DFT results

r²SCANh predicts that zincblende magnesium monosulfide has a computed smallest direct band-gap energy E_g,dir of 4.73 eV, a mass per unit volume of 2.07 g/cm^3 and a decomposition energy (negative if stable) of 32 meV atom⁻¹. Experimentally, MgS (cubic, Fm-3m) has a density of 2.68 g/cm³ (298 K).